Calculated properties

Q: What does rev-vdW-DF2 give for the reaction CCCC(CF2)O* → CCCC(CF)O* + F* on Al/Cu-terminated η2-CuAl(001) (axes b < c < a) (remark: the saddle has no imaginary mode on a rigid slab; the saddle is mainly another motion than the bond's breaking)?
A: The d(C–F) at the transition state for the bond being cleaved is 1.42 Å, the q_Bader(ads) at the TS is -2.74 e and the zero-point vibrational energy correction to the forward reaction barrier is -0.01 eV.

Q: What does HSE06 ΔSCF on r²SCAN geometries give for a Ga atom (neighbours O at 1.82, 1.82 and 1.89 Å; H at 1.58 Å; nearest metal Ga at 3.12 Å; 1.58 Å from the defect) at an O vacancy holding two H (charge +2; as one H on metal and a hydroxyl; the missing O was bonded to 3 Ga; nearest metals Ga at 1.8 Å, Ga at 2.0 Å, Ga at 2.2 Å, Ga at 3.1 Å and Zn at 3.6 Å) in amorphous Ga-Zn oxide (Ga:Zn = 5:1) (remark: not checked against measurements; a learned potential made the glass; without the cell's charged background, about 0.2 eV higher per unit of positive charge)?
A: The core-electron binding energy shift ΔCEBE of Ga 2p from the Ga mean in the defect-free film is 0.28 eV.

Task: estimate the DFT (r2SCAN) result for an O atom (bonded to 3 In and 1 Zn; to 3 In without the defect; 3.90 Å from the defect) at interstitial H (charge +1; as a hydroxyl; nearest metals Zn at 2.3 Å, Zn at 2.5 Å, In at 2.6 Å, In at 2.8 Å and In at 2.8 Å) in amorphous In-Ga-Zn oxide (In:Ga:Zn = 3:1:1) (remark: such values missed their lab check; a learned potential made the glass; includes a lasting rearrangement of the glass).
Answer: ¹⁷O NMR quadrupolar coupling parameter C_Q 2.19 MHz and electric field gradient asymmetry parameter 0.81

Q: What does harmonic transition-state theory on r²SCAN+rVV10//rev-vdW-DF2 give for the reaction Al(N(CH3)2)F2* → Al(N(CH3)2)F* + F* on Al/Ru-terminated RuAl(110) (remark: the same calculation in rev-vdW-DF2 missed its lab check on barriers; the slab's lower magnetic state isn't used)?
A: The base-10 logarithm of the forward reaction rate constant in s⁻¹ at 200 °C is 3.8, the base-10 logarithm of the forward reaction rate constant in s⁻¹ at 300 °C is 5.5, the base-10 logarithm of the forward reaction rate constant in s⁻¹ at 400 °C is 6.7, the log10 of the reverse rate constant in s⁻¹ at 300 °C, per site at unit coverages is 10.6 and the log10 of the probability of reaction per surface impingement from the gas at 300 °C is 0.0.

Task: estimate the DFT (r2SCAN) result for an O atom (bonded to 4 Zn; 3.57 Å from the defect) at an O vacancy (charge +2; the missing O was bonded to 1 In and 2 Zn; nearest metals Zn at 2.2 Å, In at 2.2 Å, Zn at 2.2 Å, Zn at 2.5 Å and Zn at 2.8 Å) in a-InZnO (In:Zn = 1:3) (remark: not checked against measurements; a learned potential made the glass; without the cell's charged background, about 0.2 eV higher per unit of positive charge; with the core hole its sign may differ).
Answer: initial-state contribution to the O 1s binding energy shift from the average over O atoms in the defect-free film -0.01 eV and O 1s binding energy shift in the initial-state approximation, relative to the same atom without the defect -0.19 eV

Q: What does hybrid DFT (HSE06) give for Al-for-Ta substitution in the TaN(001)/a-SiO2/TaN(001) stack (excess O: 4.0 nm⁻²) (2.1 Å from the electrode's outer plane at interface 1, at a site bonded to 5 N + 1 O, 8.0×10¹³ per cm²) (remark: one site in one model; the defect moves or rebonds away from this site; includes another atom's leaving its site; a hybrid's energy for a metal is a doubtful reference; not checked against measurements)?
A: The formation energy at the electrode's Fermi level (against fcc Al and bcc Ta) is -1.20 eV.

Task: estimate the TASK result for tungsten on the gallium site near the interface of a-Al2O3 on a-InGa3Zn2O8 (0.6 Å into the amorphous InGa3Zn2O8 from interface 1, at a site bonded to 4 O) (remark: one site in one model; a metastable level in HSE06; the glass itself may hold the carrier; includes a wider rearrangement of the stack; not converged with the cell's size).
Answer: +2/+1 trap level above the valence band edge of amorphous InGa3Zn2O8 2.54 eV

Task: estimate the DFT (r2SCAN) result for an ordered alloy with Cl on 1 of 8 N sites in TiN (space group Fm-3m) (neutral Ti8N7Cl cell of symmetry Fm-3m, in tension along [100], other stresses relaxed).
Answer: ε_trans along [010] at ε_axial = +1% -0.2 %, ε_trans along [010] at ε_axial = +2.5% -0.4 %, ε_trans along [010] at ε_axial = +5% -0.8 %, ε_trans along [010] at ε_axial = +7.5% -1.2 %, ε_trans along [010] at ε_axial = +10% -1.6 % and ε_trans along [010] at ε_axial = +12.5% -1.9 %

Task: estimate the result of a mean-field microkinetic model on r²SCAN+rVV10//rev-vdW-DF2 (worse than guessing on published processes) for thermal ALD of Cu on Cu(111) from Cu(acac)2, then O3, then H2 (doses: 10 Pa for 2 s then 100 Pa for 10 s then 100 Pa for 10 s, with 5 s purges, acac: acetylacetonate) (remark: this model missed its lab check; the precursor already loosens a ligand as it lands; the model has no sink for the precursor's carbon, so any that stays limits growth; saturation is unsure, as dense layers rebuild the surface).
Answer: lower limit of the ALD temperature window (scanned from 50 to 400 °C) 75 °C

Q: What does LAK on r²SCAN geometries give for a Ga atom (bonded to 4 O; to 5 O without the defect; 2.31 Å from the defect) at an O vacancy (charge +2; the missing O was bonded to 3 Ga and 1 Zn; nearest metals Ga at 2.1 Å, Ga at 2.3 Å, Ga at 2.3 Å, Zn at 2.4 Å and Ga at 3.0 Å) in amorphous In-Ga-Zn oxide (In:Ga:Zn = 1:3:2) (remark: such values missed their lab check; a learned potential made the glass)?
A: The C_Q(⁷¹Ga) is 14.4 MHz.

Task: estimate the r²SCAN+rVV10 result for the reaction Ga-O + HCl → Ga-Cl + H-O of one molecule with one Ga-O bond in Ga2O3 (amorphous) (at one 1.84 Å bond picked for a low transition state, with the attacked Ga bonded to 4 O, and the leaving O to 3 Ga at angles of 94° and 118° to the bond) (remark: a learned potential made the glass).
Answer: computed band gap at Γ of the host cell before the molecule is added 2.60 eV

Task: estimate the r²SCAN + Kubo-Greenwood on PBEsol geometries result for randomly placed interstitial O atoms in Co2Si (space group Pnma) (6.2 per 100 lattice sites, begun with parallel moments, atoms at rest, averaged over directions, two spin channels in parallel) (remark: not checked against measurements; spin mixing could raise it; the host has few or slow carriers, so it may be off severalfold; any ferromagnetism of this host is weak, and may not be real; this functional tends to overestimate metals' moments).
Answer: residual electrical resistivity 185 μΩ-cm and ρ_res/c (c = defect concentration) 30 μΩ cm per % of sites